{"formula": "HfPbSe3Te", "sg": "P3m1, No. 156", "case": "+1.6% (0001) biaxial strain", "xc": "HSE06+D3(BJ)", "density of states within about 0.2 eV of the Fermi level [states/eV per atom]": 0.091, "energy relative to the unstrained cell [meV/atom]": 4.657, "mean in-plane stress, positive in tension [GPa]": 1.681}